| Formula | Space group | Case | Method | Remark | Result | experiment |
|---|---|---|---|---|---|---|
| InGaBP3 | Cm | neutral In monovacancy (VIn), 36-atom simulation cell, with respect to the elemental phases | LDA | doubtful: it includes the strain energy of another functional's geometry | E_form 3.1 eV | - |
| Sn2PtS2Se4 | Cm | - | r2SCAN+D3(BJ) | - | average nearest-neighbor distance around Sn (CN = 6) 2.653 Å | - |
| RbKNaSb(10-10) | P-3m1 | d_slab = 14.6 Å | r²SCAN | - | mean NN distance 3.282 Å; vertical distance between the film's topmost and bottommost nuclei 14.07 Å; minimum nearest-neighbour distance 2.965 Å | - |
| Ta3Mo13 | Amm2 | Hf substitutional on Ta (HfTa) (site 1 of 2), site fraction 1/6 | GGA-PBEsol | - | electronic DOS in a window of about ±0.4 eV centered on the Fermi energy 0.533 states/eV per atom | - |
| Fr2PtH2 | I4/mmm | (100) surface, 6.6 Å film | HSE | doubtful: it includes the strain energy of another functional's geometry | surface energy per unit area 0.5 J/m^2 | - |
| Cs2GeF2BrCl3 | Fmm2 | - | HSE | - | nearest-neighbor distance averaged over Br atoms 2.489 Å | - |
| Mg4Au3Bi | R-3m | Pt substituting for Au (8-fold site), 8.33% Pt | GGA-PBEsol | - | electronic DOS in a window of about ±0.4 eV centered on the Fermi energy 0.284 states/eV per atom | - |
| Ce2N2Se(10-11) | P-3m1 | d_slab = 12.1 Å | PET-OMat-S (machine-learned potential) | - | surface energy per unit area 1.1 J/m^2 | - |
| TaTiV3Cu | R3m | - | SG4 | doubtful: it includes the strain energy of another functional's geometry | ΔE_mix vs. R-3m Ti2V3Cu and R-3m Ta2V3Cu 4.515 meV atom⁻¹ | - |
| neptunium monoselenide (NpSe) | Fm-3m | (001) facet, d_slab = 11.4 Å | GGA-PBEsol | - | magnetization M 2.2 μB/atom | - |
| B2 CoGa | - | Hg substitutional on Ga (HgGa), site fraction 1/16 | r²SCAN | - | cell length a 2.863 Å; ⟨d⟩ from the doped site to its 8 NNs 2.570 Å; atomic volume change ΔΩ/Ω0 2.038 % | - |
| V4N | Pm-3m | - | PET-OMAD-S (machine-learned potential) | - | arithmetic mean of the Voigt and Reuss shear moduli 55.34 GPa; aggregate Young's modulus Y (VRH) 153.7 GPa; elastic stiffness constant C11 313.2 GPa; elastic stiffness constant C12 188.6 GPa; elastic stiffness constant C44 51.14 GPa; Poisson's ratio (Hill) 0.389 | - |
| GdPt2In(10-10) | P63/mmc | d_slab = 7.9 Å | HSE | - | work function φ 3.8 eV | - |
| CaF2 | Pnma | - | r²SCAN | - | theoretical largest energy gap near the Fermi level 8.708 eV; theoretical energy of the lowest unoccupied state relative to the highest occupied state 8.708 eV | CaF2 (fluorite, Fm-3m): band gap = 12.0 eV |
| Mn2ZnC(10-10) | P63/mmc | d_slab = 9.7 Å | r²SCAN | - | surface energy per unit area 2.1 J/m^2 | - |
| CdSnAsSb | Cc | Mg substitutional on Cd (MgCd), site fraction 1/8 | GGA-PBEsol | - | substitutional energy -0.6 eV | - |